Calculated properties

PBEsol predicts that rhombohedral AcRhH6 in R-3m, no. 166 has a lowest zone-center optical phonon frequency (negative if imaginary) of 83.89 cm^-1, an ε∞ (isotropic average) of 7.115, a directionally averaged long-wavelength refractive index of 2.667 and a double refraction (ne − no) of -0.014.